Crystal & Case & Functional & Remark & Result \\
\hline
clean Cu(100) surface & N atom (in H3N2; bonded to 2 H and N, and to Cu of the surface) of the adsorbed product of the step N2H4 → NHNH2* + H* (N2H4 dissociates at a bond to H), at a coverage of 0.99/nm² & PBEsol ΔSCF on r²SCAN+rVV10 geometries & the product may have lower forms & EB(N 1s) (EF = 0, calibrated to one experimental line) 400.38 eV \\
bare monoclinic HfO2(001) & N atom (bonded to 2 C and Si, and to Hf of the surface) of intact adsorbed SiMe3(NMe2), coverage 0.95 per nm² & r²SCAN ΔSCF on r²SCAN+rVV10 geometries & its lab check passed, but had no case like this; the surface is metastable, as it has a lower form; a bond of the surface opens & N 1s binding energy (referenced to the vacuum level of the adsorbate-free surface, calibrated to one measured line) 405.02 eV \\